optB88-vdW gives a substitutional scandium impurity at the niobium site in C40 NbSi$_{2}$ (No. 180) (16.7% Sc) a D(E) averaged from about 0.4 eV below to about 0.4 eV above E$_{F}$ of 0.284 states/eV per atom. optPBE-vdW predicts that a substitutional silver impurity at the palladium site in A15 Ti$_{3}$Pd (1 in 8) has a D(E) averaged from about 0.4 eV below to about 0.4 eV above E$_{F}$ of 1.384 states/eV per atom. mBEEF gives LaIr4Se8 (R-3m) a D(E) averaged from about 0.4 eV below to about 0.4 eV above E$_{F}$ of 0.462 states/eV per atom. AM05 predicts that hexagonal Y-Pt-Ni compound YPt$_{3}$Ni$_{2}$ (No. 191) has a D(E) averaged from about 0.4 eV below to about 0.4 eV above E$_{F}$ of 0.880 states/eV per atom. GGA-PBEsol predicts that a substitutional bismuth impurity at the germanium site in orthorhombic TiMoSiGe (No. 25) (1 in 8) has a D(E) averaged from about 0.4 eV below to about 0.4 eV above E$_{F}$ of 0.627 states/eV per atom. HSE06 hybrid DFT gives Pt2PdZn4 (I4/mmm) a D(E) averaged from about 0.4 eV below to about 0.4 eV above E$_{F}$ of 0.209 states/eV per atom. r2SCAN meta-GGA gives rhombohedral Y$_{8}$SnSb$_{3}$Te$_{4}$ (No. 166) a D(E) averaged from about 0.4 eV below to about 0.4 eV above E$_{F}$ of 0.333 states/eV per atom. r2SCAN meta-GGA predicts that a neutral U-on-Fe antisite (site 1 of 2) in UFe8Al4 (C2/m) (26-atom cell) (remark: doubtful) has a D(E) averaged from about 0.4 eV below to about 0.4 eV above E$_{F}$ of 0.770 states/eV per atom, a DOS spin polarization near E$_{F}$ of -36.23 %, a net spin magnetization integrated over the cell of 22.8 μ_B and a maximum site-projected spin moment of 2.499 μ_B.